Calculated properties

- monoclinic AgAu2Zn6 [C2/m, No. 12]: r²SCAN field gradient's asymmetry (Ag) 0.25, field gradient Vzz (Au) -6.76 ×10²¹ V/m², field gradient's asymmetry (Au) 0.10, quadrupole coupling size (Au) 89.4 MHz, highest NQR line (Au) 44.8 MHz
- Cu2FeIrO4 [P-3m1], 193Ir Mössbauer spectrum: r²SCAN quadrupole splitting (Ir) 0.78 mm/s, field gradient Vzz (Ir) 5.07 ×10²¹ V/m², field gradient's asymmetry (Ir) 0.06
- MgSeO4 [Pnma], Cu on Mg's site, in equilibrium with the phases into which the crystal would decompose: r²SCAN with HSE06 band edges (remark: further charges may be stable) formation energy with Fermi level at valence band top (charge +1) -0.99 eV, formation energy with Fermi level at valence band top (charge 0) 0.24 eV
- tetragonal La2Ni4AuP3 [P-4m2, No. 115]: r²SCAN field gradient Vzz (Au) 13.9 ×10²¹ V/m², field gradient's asymmetry (Au) 0.00
- GaN/amorphous Sr0.9Al0.1O1.05 interface: r²SCAN with hybrid band edges (remark: a learned potential made the glass; this method failed a lab check: barrier for electrons) electron barrier 1.506 eV
- monoclinic Rb8I4Br3 [C2/m, No. 12]: r²SCAN+rVV10 magnetic moment 0.00 μB per atom
- Y11Au4In9 [Cmmm], 197Au Mössbauer spectrum: r²SCAN quadrupole splitting (Au) 1.25 mm/s, field gradient Vzz (Au) 11.4 ×10²¹ V/m², field gradient's asymmetry (Au) 0.45
- monoclinic Na3Dy2BiTe6 [C2/m, No. 12]: r²SCAN+rVV10 (remark: 4f levels left out) computed band gap with spin-orbit coupling 1.47 eV, computed least direct gap with spin-orbit coupling 1.50 eV
- orthorhombic BaPdS2 [Cmcm, No. 63]: GW (G0W0@r²SCAN) computed band gap 1.19 eV
- orthorhombic CaLaGa [Cmcm, No. 63]: r²SCAN quadrupole coupling size (La) 46.8 MHz, highest NQR line (La) 10.0 MHz, field gradient Vzz (Ga) -2.48 ×10²¹ V/m², field gradient's asymmetry (Ga) 0.75, quadrupole coupling size (Ga) 10.3 MHz, highest NQR line (Ga) 5.59 MHz
- Mn3Ir5 [Cmmm]: r²SCAN with spin–orbit coupling magnetic anisotropy constant 3.50 MJ/m³, magnetic anisotropy energy 0.80 meV per magnetic atom, magnetic anisotropy field 40 T, magnetic hardness parameter 9.56, bound on the energy product 10 kJ/m³
- tetragonal CaAgSeF [P4/nmm, No. 129]: HSE06 with spin–orbit coupling undoped conductivity over relaxation time (a, 900 K) 4.3e-05 ×10¹⁸ per Ω m s, undoped conductivity over relaxation time (c, 900 K) 2.1e-05 ×10¹⁸ per Ω m s